{"compound": "Ga2AlPAs2", "space_group": "Imm2", "system": "(010) surface, 5.9 Å film", "method": "MS2", "remark": "doubtful: it includes the strain energy of another functional's geometry", "γ_surf [J m⁻²]": 0.78}
{"compound": "Ti3Co2Cu", "space_group": "P-3m1", "system": "(10-10) surface, 14.5 Å film", "method": "SevenNet-l3i5 (machine-learned potential)", "γ_surf [J m⁻²]": 1.66}
{"compound": "PdSn", "space_group": "P6_3/mmc, No. 194", "system": "(10-10) slab, 14.1 Å film", "method": "HSE06 hybrid DFT", "remark": "doubtful: it includes the strain energy of another functional's geometry", "γ_surf [J m⁻²]": 0.96}
{"compound": "Sr2Ag6Sn", "space_group": "P-3m1", "system": "(11-20) surface, 11.9 Å film", "method": "GGA-PBEsol", "γ_surf [J m⁻²]": 0.82}
{"compound": "Ti3In", "space_group": "I4/mmm", "system": "(100) surface, 4.0 Å film", "method": "MACE-MPA-0 (machine-learned potential)", "γ_surf [J m⁻²]": 1.51}
{"compound": "Ce2PbPd2", "space_group": "P4/mbm, No. 127", "system": "(100) slab, 11.7 Å film", "method": "r2SCAN meta-GGA", "γ_surf [J m⁻²]": 1.32}
{"compound": "Ni2Si6Ti", "space_group": "P-3m1, No. 164", "system": "(10-10) slab, 9.6 Å film", "method": "TM", "remark": "doubtful: it includes the strain energy of another functional's geometry", "γ_surf [J m⁻²]": 1.77}
{"compound": "Ba2BiNbO6", "space_group": "C2/m, No. 12", "system": "(010) slab, 6.0 Å film", "method": "HSE06 hybrid DFT", "γ_surf [J m⁻²]": 0.36}
{"compound": "tetragonal potassium borohydride", "system": "(100) slab, 9.3 Å film", "method": "MACE-MPA-0 (machine-learned potential)", "γ_surf [J m⁻²]": 0.32}
{"compound": "matlockite-type BaFI", "space_group": "P4/nmm", "system": "(100) surface, 6.9 Å film", "method": "SevenNet-0 (machine-learned potential)", "γ_surf [J m⁻²]": 0.30}
{"compound": "BiFeSc4", "space_group": "C2/c, No. 15", "system": "(010) slab, 12.4 Å film", "method": "r2SCAN meta-GGA", "γ_surf [J m⁻²]": 0.65}
{"compound": "molybdenum monoboride", "space_group": "I4_1/amd, No. 141", "system": "(100) slab, 7.8 Å film", "method": "GGA-PBEsol", "γ_surf [J m⁻²]": 4.05}
{"compound": "LaTa2Fe3", "space_group": "P4/mmm", "system": "(110) surface, 10.7 Å film", "method": "GGA-PBEsol", "γ_surf [J m⁻²]": 2.00}
{"compound": "FeNi5", "space_group": "Cmmm", "system": "(010) surface, 5.2 Å film", "method": "GGA-PBEsol", "γ_surf [J m⁻²]": 2.62}
{"compound": "AlLa2Pd6", "space_group": "P-3m1, No. 164", "system": "(10-10) slab, 5.0 Å film", "method": "r2SCAN meta-GGA", "γ_surf [J m⁻²]": 1.21}
{"compound": "CrMnO6Y2", "space_group": "P2_1/c, No. 14", "system": "(010) slab, 11.3 Å film", "method": "PET-OMat-S (machine-learned potential)", "remark": "not the ground state", "γ_surf [J m⁻²]": 1.18}
{"compound": "FeAl", "space_group": "Imma", "system": "(110) surface, 9.6 Å film", "method": "GGA-PBEsol", "γ_surf [J m⁻²]": 2.37}
{"compound": "Cd3MgSTe3", "space_group": "R3m, No. 160", "system": "(11-20) slab, 6.7 Å film", "method": "GGA-PBEsol", "γ_surf [J m⁻²]": 0.31}
{"compound": "scandium niobate", "space_group": "C2/c, No. 15", "system": "(010) slab, 10.5 Å film", "method": "vdW-DF2", "remark": "doubtful: it includes the strain energy of another functional's geometry", "γ_surf [J m⁻²]": 0.77}
{"compound": "α-lead chloride", "system": "(001) slab, 14.9 Å film", "method": "PET-OMAD-S (machine-learned potential)", "γ_surf [J m⁻²]": 0.30}
{"compound": "Cu2GaLaSn", "space_group": "P4/nmm, No. 129", "system": "(100) slab, 4.4 Å film", "method": "SevenNet-0 (machine-learned potential)", "remark": "doubtful: the cells may differ in a second way, such as a distortion that only some of them made, so their differences needn't come from the stated change", "γ_surf [J m⁻²]": 0.85}
{"compound": "Cr2Mo", "space_group": "P6_3/mmc, No. 194", "system": "(10-10) slab, 12.4 Å film", "method": "GGA-PBEsol", "γ_surf [J m⁻²]": 3.28}
{"compound": "LaNi4Si2", "space_group": "I4/mcm, No. 140", "system": "(101) slab, 5.1 Å film", "method": "HSE06 hybrid DFT", "remark": "doubtful: it includes the strain energy of another functional's geometry", "γ_surf [J m⁻²]": 1.43}
{"compound": "GaO2V", "space_group": "R-3m, No. 166", "system": "(11-20) slab, 4.1 Å film", "method": "GGA-PBEsol", "γ_surf [J m⁻²]": 1.21}